ScTiIrCo in F-43m, W substituting for Ti, 1 in 8 | SevenNet-l3i5 (machine-learned potential) | substitution energy: 1.6 eV
MgF2 (magnesium fluoride), slab cut parallel to the (110) plane, thickness of about 10 Å, with substitution of the outermost F by H | HISS | calculated electronic band gap: 5.5 eV
La2AgZn4Ge3 in C222, Sn substituting for Ge (4-fold site), 1 in 9 | optB88-vdW (remark: doubtful: it includes the strain energy of another functional's geometry) | substitution energy: 0.1 eV
hexagonal W-Al compound WAl5 in P6322, #182, Zn at the W position, 1-in-8 replacement | mBEEF | density of states N(E) averaged over approximately EF ± 0.4 eV: 0.251 states/eV per atom
tetragonal Ti-Cu compound TiCu4 (100) in I4/m, #87, 11.6 Å thick film | OFR2 | electron work function: 4.5 eV
orthorhombic cesium palladium sulfide (Cs2PdS2) in Cmc21, #36, (010) facet, 12.5 Å thick film | DFT-HSE06 | average distance from each atom to its closest neighbor: 2.748 Å | height difference between the highest and lowest nuclei in the film: 10.84 Å | shortest interatomic distance: 2.381 Å
orthorhombic WMo3Se6Te2 in Imm2, #44, neutral Se vacancy defect (site 2 of 3), supercell size: 24 atoms, reference: pure elements | rVV10 | E_form: 3.1 eV
tetragonal Pd-Cu-Ga compound Pd3CuGa2 (110) in P4/mmm, #123, 8.9 Å thick film | DFT (LDA) (remark: doubtful: it includes the strain energy of another functional's geometry) | γ_surf: 1.4 J/m2
tetragonal copper zinc germanide (Cu9Zn2Ge) in P4/mmm, #123, neutral Cu vacancy defect (site 3 of 4), supercell size: 48 atoms, reference: pure elements | MACE-MPA-0 (machine-learned potential) | E_form: 1.0 eV
Cu3Au-type CrPt3, Ca at the Cr position, 1-in-8 replacement | r2SCAN+rVV10 | substitution energy: -0.6 eV
monoclinic Hf2VS4Se2 in C2/m, #12, two-dimensional crystal, thickness 1 layer | DFT (LDA) | calculated electronic band gap: 0.0 eV
rhombohedral MgZn4S3Te2 in R3m, #160 | OFR2 (remark: doubtful: it includes the strain energy of another functional's geometry) | formation energy from the elements: -0.7 eV per atom